DFT results

## Rb3ClBr2 in P-3m1, No. 164, lattice parameters set to Cs3ClBr2 values
DFT-r2SCAN results
lowest zone-centre optic mode frequency (negative when imaginary): 31.37 cm⁻¹

## MnAuS2 in R-3m, No. 166
DFT-PBEsol results
lowest zone-centre optic mode frequency (negative when imaginary): 87.98 cm⁻¹